First-principles data

According to LDA (VWN), Mo2Pd5Ir [Amm2] has a density of states within about 0.2 eV of the Fermi level of 0.801 states/eV per atom.
According to HSEsol, VCo3Al2 [P4/mmm] (at the lattice parameters of VCo3Ga2) has a density of states within about 0.2 eV of the Fermi level of 0.373 states/eV per atom.
According to DFT (LDA), antiperovskite Mg3NBi has a bulk modulus of 84 GPa.
At the DFT (r2SCAN) level, AgZnVS3O [P1] (remark: doubtful: this method may have relaxed the cell to another structure than the given one) shows a static dielectric constant of 13.3.
According to SevenNet-l3i5 (machine-learned potential), ScZrAl [P4/nmm] has a bulk modulus of 75 GPa.
According to DFT (LDA), NiAs-type AlP [P63/mmc] has a volume of 15.6 Å³ per atom.
At the vdW-DF-cx level, TiTaCu [P4/nmm] (pressurized to 9 GPa) shows a density of states within about 0.2 eV of the Fermi level of 0.862 states/eV per atom.
According to PET-OMat-S (machine-learned potential), MgNiPd2 [P4/mmm] (remark: without LO-TO splitting) has a highest zone-center phonon frequency of 293 cm⁻¹.
According to r2SCAN+rVV10, Pt3Cu [I4/mmm] has a volume of 14.3 Å³ per atom.
At the DFT (PBEsol) level, Sc6SbAs2Se3 [C2/m] shows a bulk modulus of 88 GPa.
At the r2SCAN+D3(BJ) level, Au2Br3Cl [Pm] (pressurized to 2 GPa) shows a lowest optical phonon at the zone centre (negative if imaginary) of 24.96 cm⁻¹.
According to DFT (PBEsol), InGa2BSb4 [Pm] (+3% biaxial strain in (001), no Poisson relaxation) (remark: without LO-TO splitting) has a highest zone-center phonon frequency of 464 cm⁻¹.
At the DFT (r2SCAN) level, Na2Ga2Se3Te [C2] (at the lattice parameters of Ag2Ga2Se3Te) (remark: without LO-TO splitting) shows a highest zone-center phonon frequency of 261 cm⁻¹.
At the hybrid DFT (HSE06) level, CoPt7 [Fm-3m] (remark: doubtful) shows a density of states within about 0.2 eV of the Fermi level of 0.510 states/eV per atom, a spin polarisation near the Fermi level of -13.01 %, a shear modulus (Hill average) of 100.1 GPa, a Young's modulus (Hill average) of 265.6 GPa, an elastic constant C11 of 349.4 GPa and an elastic constant C12 of 208.4 GPa.
At the r2SCAN+D3(BJ) level, Hf4Se4Te3S [P3m1] shows a density of 7.317 g/cm³, a mean distance to the nearest neighbour of 2.677 Å, a lattice constant a of 7.632 Å, a lattice constant c of 6.500 Å, a mean distance from Te to its 3 nearest neighbours of 2.881 Å and a mean distance from S to its 3 nearest neighbours of 2.545 Å.
According to DFT (PBEsol), Au3NbSe3Te [R3m] has an elastic Debye temperature of 168.3 K.